Computed values

a-InGaZnO4 (low density, 5.24 g/cc), In atom (bonded to 5 O; 3.14 Å from the defect) at an O vacancy holding one H (charge -1; as H on metal; the missing O was bonded to 2 Ga and 1 Zn; nearest metals Ga at 1.4 Å, Ga at 1.4 Å, Zn at 1.9 Å, Ga at 3.8 Å and In at 3.8 Å) by r2SCAN (remark: such values missed their lab check, which had only other elements; a learned potential made the glass; metals trap two of the electrons, and in HSE06 such forms are almost never as stable as charge +1) → ¹¹⁵In NMR quadrupolar coupling parameter C_Q 169 MHz, η (EFG) 0.88